Simulation summary

Fe₃Co₃Ni (space group Fmm2, #42) | r2SCAN | formation energy per atom -0.07 eV/atom